Calculated properties

compound	symmetry	system	functional	remark	ionization energy [eV]	measured
Na<sub>2</sub>PtH<sub>6</sub>	Fm-3m	(1 1 0) facet, 5.1 Å film	DFT (PBEsol)	-	6.04	-
BiSb<sub>3</sub>S<sub>3</sub>Te<sub>3</sub>	-	free-standing 2D crystal	DFT (PBEsol)	doubtful	5.30	-
Li<sub>2</sub>PdO<sub>2</sub>	Immm	(0 1 0) facet, 3.8 Å film	DFT (PBE)	-	3.81	-
GaAlAs<sub>2</sub>	Pmn2<sub>1</sub>	(1 0 0) facet, 8.0 Å film	HSE06@PBE	-	5.56	-
α-quartz SiO<sub>2</sub>	P3<sub>2</sub>21	(0001) facet, 9.2 Å film	DFT (PBE)	-	8.36	SiO2 (amorphous): ionisation energy = 9.4 eV
InGaAsBi	R3m	(11-20) facet, 6.6 Å film	DFT (PBEsol)	-	4.48	-
W<sub>3</sub>S<sub>4</sub>Se<sub>2</sub>	Cm	free-standing 2D crystal, 1 layer	rev-vdW-DF2	doubtful	5.45	-
ZrTiO<sub>4</sub>	C2/m	(1 0 0) facet, 12.2 Å film	DFT (PBE)	-	7.19	-
Al<sub>2</sub>O<sub>3</sub>	-	(100) surface slab, about 12 Å thick, with In for the outermost Al	DFT (PBE)	-	6.54	-
CdZnO<sub>2</sub>	Pmc2<sub>1</sub>	(0 1 0) facet, 6.1 Å film	HSE06@PBE	-	7.21	-
Ta<sub>2</sub>O<sub>5</sub>	Pmmn	(0 1 0) facet, 19.5 Å film	DFT (PBEsol)	-	5.64	-
zinc-blende SiGe	F-43m	(1 1 0) facet, 11.8 Å film, hydrogen-capped	DFT (r2SCAN)	-	4.59	-
LiNO2	Imm2	(010) slab, slab thickness = 12.9 Å	DFT (PBE)	-	7.05	-
CdZnSeTe	R3m	(11-20) facet, 8.6 Å film	DFT (PBEsol)	-	5.46	-
MgGeBr<sub>6</sub>	R3	free-standing 2D crystal, 2 layers	hybrid DFT (HSE06)	-	7.93	-
CaC2-type BaO<sub>2</sub>	-	(1 1 0) facet, 16.0 Å film	DFT (PBEsol)	-	3.21	-
Sc2CO	P-6m2	(11-20) surface, 5.7 Å film	DFT (PBE)	-	2.84	-
HgZnSe<sub>2</sub>	R3m	(11-20) facet, 6.2 Å film	DFT-LDA	-	5.56	-
HfZrS<sub>4</sub>	P2/m	free-standing 2D crystal, 1 layer	DFT (PBEsol)	-	6.36	-
AgGaSbCl	R3m	(11-20) facet, 8.7 Å film	PBE+rVV10L	-	5.23	-
K<sub>2</sub>PtC<sub>2</sub>	-	(11-20) surface slab, about 10 Å thick (on the ordered crystal's own axes), with Cs for the outermost K	HSE06@PBE	-	2.62	-
PbTe	P6<sub>3</sub>/mmc	(0 1 0) facet, 15.5 Å film	hybrid DFT (HSE06)	-	4.98	PbTe (Fm-3m): ionisation energy = 5 eV (sum of gap and electron affinity)
MgZnO<sub>2</sub>	Cm	(0 1 0) facet, 5.0 Å film	DFT-LDA	-	5.68	-
SnGeS<sub>2</sub>Se<sub>2</sub>	Pm	free-standing 2D crystal, 3 layers	PBE0@PBE	doubtful	6.34	-
Sc4Se3Te3	P2/m	sheet, 1 layer	DFT-LDA	-	5.65	-
Ge<sub>4</sub>Si	C2/m	(1 0 0) facet, 5.7 Å film, hydrogen-capped	HSE06@PBE	-	5.36	-
B1 PbSe	-	(0 0 1) facet, 9.2 Å film	DFT (PBE)	-	4.55	-
GeBi2Se2Te2	R3m	sheet, 1 layer	rev-vdW-DF2	doubtful	5.37	-
HfZrSe<sub>4</sub>	C2/m	free-standing 2D crystal, 1 layer	optB88-vdW	-	5.90	-
Zn<sub>4</sub>SSe<sub>2</sub>Te	P3m1	(11-20) facet, 10.2 Å film	DFT (PBE)	-	5.37	-
SnPtS<sub>2</sub>Se<sub>2</sub>	Pm	free-standing 2D crystal, 1 layer	PBE+D3(BJ)	doubtful	5.39	-
MgCdS<sub>2</sub>	R3m	(11-20) facet, 4.1 Å film	HSEsol	-	7.12	-